Simulation summary

triclinic hafnium niobium carbide (Hf2Nb5C5) in P-1, #2, neutral vacancy on the C sublattice (V(C)) by r2SCAN with the RPA's correction -> C vacancy formation energy with RPA correction 2.28 eV